[DD-PBE0] an interstitial N2 molecule in amorphous InGaZnO4, at a site beside a void where it rests at charge 0 as an N2 molecule, with N bonded to no metal, and N bonded to no metal, Fermi level at the conduction band minimum, against N2 gas (remark: a learned potential made the glass; not checked against measurements; without dispersion; one site in one model): defect formation energy, q = 0 = 1.42 eV
[DD-PBE0] N on O's site in amorphous In-Ga-Zn oxide (In:Ga:Zn = 2:1:1), at an O site originally bonded to Ga at 1.87 Å, In at 2.10 Å, In at 2.25 Å, Fermi level at the conduction band minimum, against ½N2 and ½O2 (remark: a learned potential made the glass; not checked against measurements, and a related check on crystals missed; a single hole may be bound too weakly; one site in one model): defect formation energy, q = 0 = 4.50 eV
[rev-vdW-DF2] BN adsorbed on the Ru (10-15) facet (remark: this method missed its lab check): formation energy taking BH3(g), NH3(g) and H2(g) as reference states = -2.31 eV
[rev-vdW-DF2] N(CH3)2 adsorbed on the Ir (111) facet (remark: this method missed its lab check): formation energy taking CH4(g), NH3(g) and H2(g) as reference states = 1.17 eV
[rev-vdW-DF2] O adatom on Rh(111) precovered with 6.0 CH3C per nm², cell cross-section 1.01 nm^2 (remark: this method missed its lab check on clean surfaces): E_f (vs. H2O(g), H2(g)) = 0.48 eV, coverage-induced change in adsorption energy from the clean surface (positive if weaker) = 0.27 eV
[rev-vdW-DF2] CH3N(C)CH2CH2NCH2(ads) on NiAl(110) with Al/Ni termination (remark: this method missed its lab check): formation energy taking CH4(g), NH3(g) and H2(g) as reference states = 5.90 eV
[rev-vdW-DF2] Al(CH3)Cl(ads) on CoAl(110) with Al/Co termination (remark: this method missed its lab check): E_form using solid Al and CH4, HCl and H2 gases as references = -2.17 eV
[HSE06] molecular O2 interstitial defect in amorphous GaZnO (Ga/Zn = 2/1), site: beside a void, species at charge 0: triplet O2, metal bonds: none for one O and Zn at 2.49 Å for the other, Fermi level: CBM, reference: O2 gas (remark: a learned potential made the glass; not checked against measurements, and a related check on crystals missed; without dispersion; one site in one model): defect formation energy, q = 0 = 0.85 eV, defect formation energy, q = -1 = -0.81 eV, defect formation energy, q = -2 = -2.23 eV
[rev-vdW-DF2] CH3N(CH2)CH2CH2N(CH3)CH3(ads) on CoSi(100) with Co/Si termination (remark: this method missed its lab check): formation energy taking CH4(g), NH3(g) and H2(g) as reference states = 4.22 eV
[optB88-vdW//rev-vdW-DF2] SiOC(CF3)(CHC(CF3)(O)) on Cu(111) (remark: the same calculation in rev-vdW-DF2 missed its lab check; some starts fell apart, so it may be short-lived): formation energy relative to H2O(g), CH4(g), SiH4(g), HF(g) and H2(g) = 9.00 eV
[rev-vdW-DF2] MoBr adsorbed on B-precovered Mo(110) with 23.2 B atoms per nm², cell cross-section 1.12 nm^2 (remark: this method missed its lab check on clean surfaces): E_f [reference phases: Mo(s), HBr(g), H2(g)] = -3.07 eV
[r2SCAN+rVV10//rev-vdW-DF2] Ti(N(CH3)2)2(HCl)(NH2) adsorbed on N/Ti-terminated TiN(100) (remark: the same calculation in rev-vdW-DF2 missed its lab check; some starts fell apart, so it may be short-lived): formation energy relative to Ti(s), CH4(g), NH3(g), HCl(g) and H2(g) = -0.04 eV